When a tellurium-for-selenium substitution (next to 3 Hf) in HfSnSe$_4$ (P$\bar{3}$m1, trigonal) (sublattice concentration 1/16) is calculated with WC (remark: doubtful: it includes the strain energy of another functional's geometry), the ΔE$_{sub}$ is 0.83 eV.
When a silicon-for-aluminum substitution (next to 3 As and 1 Sb) in GaAl$_4$As$_3$Sb$_2$ (Cm, monoclinic) (sublattice concentration 1/12) is calculated with MACE-MPA-0+D3(BJ) (machine-learned potential), the ΔE$_{sub}$ is 1.06 eV.
We ran LDA on an indium-for-silicon substitution (site 2 of 3) in GeSi$_5$C$_5$Sn (R3, rhombohedral) (sublattice concentration 1/10) (remark: doubtful: it includes the strain energy of another functional's geometry) and found that its ΔE$_{sub}$ is 3.50 eV.
When a selenium-for-iodine substitution in a sheet of HfNI (sublattice concentration 1/8) is calculated with SevenNet-l3i5 (machine-learned potential), the ΔE$_{sub}$ is 0.21 eV.
When a phosphorus-for-selenium substitution in TaWS$_3$Se (P3m1, trigonal) (sublattice concentration 1/4) is calculated with PBE+D3(BJ), the ΔE$_{sub}$ is 1.34 eV.
We ran r2SCAN+rVV10 on a chlorine-for-sulfur substitution (site 3 of 4) in WMo$_3$S$_4$Te$_4$ (P3m1, trigonal) (sublattice concentration 1/16) and found that its ΔE$_{sub}$ is 0.77 eV.
When a chlorine-for-sulfur substitution in HfSnSSe$_3$ (P3m1, trigonal) (sublattice concentration 1/4) is calculated with r2SCAN+rVV10 (remark: doubtful: it includes the strain energy of another functional's geometry), the ΔE$_{sub}$ is -0.27 eV.
We ran vdW-DF-cx on a bismuth-for-niobium substitution in TaNb$_2$N$_3$ (P$\bar{6}$m2, hexagonal) (+1.5% (0001) epitaxial strain, dopant fraction 1/8) (remark: doubtful: it includes the strain energy of another functional's geometry) and found that its ΔE$_{sub}$ is 7.15 eV.
We ran r2SCAN+rVV10 on a cesium-for-potassium substitution in KAlF$_4$ (I$\bar{4}$m2, tetragonal) (sublattice concentration 1/8) and found that its ΔE$_{sub}$ is 0.12 eV.
When an arsenic-for-silicon substitution (site 3 of 4) in Pt$_3$PdSi$_4$ (Pm, monoclinic) (sublattice concentration 1/16) is calculated with PBEsol, the ΔE$_{sub}$ is 1.19 eV.
When P substituting for Se in HfSe2 (P-3m1) (under -0.75% of biaxial strain in the (0001) plane, 1 in 18) is calculated with LDA (remark: doubtful: it includes the strain energy of another functional's geometry), the ΔE$_{sub}$ is 1.72 eV.
We ran PBEsol on a boron-for-aluminum substitution (site 4 of 5) in InAl$_5$N$_6$ (Cm, monoclinic) (sublattice concentration 1/10) and found that its ΔE$_{sub}$ is 2.84 eV.
We ran r2SCAN+SOC on Ta substituting for Ti (site 1 of 2) in Ti4Co4SbAs3 (P-43m) (1 in 8) (remark: doubtful: it includes the strain energy of another functional's geometry) and found that its ΔE$_{sub}$ is 1.68 eV.
We ran PBEsol on a tin-for-gallium substitution (site 4 of 4) in Ga$_4$Al$_4$P$_3$As$_5$ (Pm, monoclinic) (sublattice concentration 1/8) and found that its ΔE$_{sub}$ is 1.30 eV.
We ran r2SCAN on Ga substituting for In in YScInN3 (P3m1) (1 in 4) and found that its ΔE$_{sub}$ is 0.09 eV.
We ran PBE on a silver-for-palladium substitution in PdPb$_2$ (I4/mcm, tetragonal) (sublattice concentration 1/8) and found that its ΔE$_{sub}$ is 0.58 eV.
When a silicon-for-phosphorus substitution in BP (P6$_3$/mmc, hexagonal) (sublattice concentration 1/18) is calculated with SevenNet-l3i5 (machine-learned potential) (remark: doubtful: it includes the strain energy of another functional's geometry), the ΔE$_{sub}$ is 1.81 eV.
We ran PET-MAD-S 1.6 (machine-learned potential) on a bismuth-for-tin substitution (site 1 of 3) in ordered Sn$_{0.375}$Si$_{0.125}$Ge$_{0.5}$ (Cm, monoclinic) (sublattice concentration 1/12) and found that its ΔE$_{sub}$ is 0.64 eV.
We ran PBE on a bismuth-for-tellurium substitution (site 1 of 4) in ordered CdSe$_{0.2}$Te$_{0.8}$ (R3m, rhombohedral) (sublattice concentration 1/16) and found that its ΔE$_{sub}$ is 1.78 eV.
We ran PBE+D3(BJ) on an antimony-for-tin substitution in Sn$_2$GeSiO$_8$ (Cmmm, orthorhombic) (sublattice concentration 1/4) (remark: doubtful: it includes the strain energy of another functional's geometry) and found that its ΔE$_{sub}$ is 2.03 eV.
We ran PET-OMat-S (machine-learned potential) on vanadium at a substitutional site in body-centered cubic Nb (sublattice concentration 1/32) and found that its ΔE$_{sub}$ is 0.28 eV.
We ran SevenNet-l3i5 (machine-learned potential) on Se substituting for Cl (next to 6 K) in K2NaCl3 (P-3m1) (1 in 12) and found that its ΔE$_{sub}$ is 3.15 eV.
When a bismuth-for-germanium substitution (next to 4 Ge) in ordered Sn$_{0.5}$Ge$_{0.5}$ (P3m1, trigonal) (sublattice concentration 1/12) is calculated with optB88-vdW, the ΔE$_{sub}$ is 0.27 eV.
We ran r2SCAN on an oxygen-for-nitrogen substitution (site 6 of 8) in ordered Ge$_{0.5}$Si$_{2.5}$N$_4$ (Pm, monoclinic) (sublattice concentration 1/16) (remark: doubtful: it includes the strain energy of another functional's geometry) and found that its ΔE$_{sub}$ is 1.30 eV.